Computed values

LDA run on trigonal Mg4Ta2O9 (P321) (remark: doubtful: it includes the strain energy of another functional's geometry) finished: energy of formation = -3.10 eV per atom